Simulation summary

Q: What does PBE give for the (010) surface plane of ZnHgCd3Te5 (space group Cm, no. 8) (slab thickness = 4.5 Å)?
A: The electron affinity is 3.10 eV.

Task: estimate the PBE+D3(BJ) result for the (100) surface plane of Hg3Cd2SeTe4 (space group Imm2, no. 44) (slab thickness = 9.1 Å).
Answer: electron affinity 4.16 eV

Task: estimate the LDA result for a free-standing 2D crystal of Mo2W2Se7Te (space group Pm, no. 6) (2 ML) (remark: doubtful).
Answer: electron affinity 4.27 eV

Task: estimate the HSE06@PBE result for the (010) surface plane of ordered Hf0.5Zr0.5O2 (space group Pc, no. 7) (slab thickness = 15.1 Å).
Answer: electron affinity 2.92 eV